Simulation summary

Formula  Space group  System  Functional  Remark  Result  experimental value
HfIr3B  Pm-3m  -  r²SCAN  -  inverse absorption coefficient α⁻¹ at 30.4 nm from time-dependent density functional theory 8.3 nm; inverse absorption coefficient α⁻¹ at 58.4 nm from time-dependent density functional theory 5.0 nm; reflectance at a wavelength of 30.4 nm from time-dependent density functional theory 3.57 %; reflectance at a wavelength of 58.4 nm from time-dependent density functional theory 30.0 %  -
Li2CoO3  Cmc21, No. 36  -  r2SCAN+U  -  calculated smallest valence-to-conduction band separation at the same k-point 1.71 eV  -
Fe2PtGe  F-43m, No. 216  -  r2SCAN, from the Fermi surface  -  average unscreened plasma frequency 5.68 eV  -
Ba2Rh3Cd  R-3m, No. 166  -  isotropic Eliashberg theory in PBEsol  -  isotropic Migdal–Eliashberg critical temperature 0.6 K  -
Sn2OF2  C2/m, No. 12  -  rev-vdW-DF2  -  net magnetic moment μ 0.0 μB/atom  -
SrHgPb  P63mc  -  LDA  -  formation energy per atom -0.6 eV/atom  -
RhAsS  Pca21, No. 29  -  r²SCAN  -  net magnetic moment μ 0.0 μB/atom  -
CaZnSi  P63/mmc, No. 194  -  r2SCAN, for the best-conducting or the mean polarisation  above a zero of ε1 at 0.44 eV that is too damped to count  lowest plasmon energy (best-conducting or mean polarization) 13.71 eV  -
Pb2HgBr6  C2/m  -  HSE06  -  calculated smallest valence-to-conduction band separation at the same k-point 3.21 eV  -
BaCO3  P63mc, No. 186  -  PBE  -  calculated electronic band gap 4.5 eV  -
Rh3Te4  C2/m, No. 12  -  r²SCAN  -  net magnetic moment μ 0.0 μB/atom  -
NaI  P63/mmc  -  r²SCAN  -  volumetric mass density 3.03 g/cc; cohesive energy (E_coh) 2.60 eV/atom  NaI (Fm-3m): density 3.66 g/cm³, cohesive energy 2.55 eV per atom
Na2Sr2Ti4VSi2O16(PO4)  P1, No. 1  -  r²SCAN  -  maximum electromechanical coupling coefficient k_t² 26.8 %; e33,max 7.15 C/m²; largest thin-film transverse piezoelectric coefficient e31,f 3.38 C/m²; largest ratio of the squared effective piezoelectric coefficient e31,f to the absolute permittivity 15.5 GPa; hydrostatic piezoelectric charge coefficient 29.1 pC/N; maximum thickness-shear electromechanical coupling coefficient k² 20.0 %  -
K2LiAlH6  Fm-3m  -  r2SCAN+rVV10  -  calculated electronic band gap 3.1 eV  -
Li2ZnGa  F-43m  pair: Ga Zn  a learned potential, in random cells that it relaxed and DFT didn't  -  MLFF-predicted energy of ordering for MLFF-relaxed structures not relaxed in DFT 14 meV/atom  -
Ti3AlO  Pm-3m, No. 221  non-spin-polarized  r²SCAN  -  formation energy per atom -1.3 eV/atom  -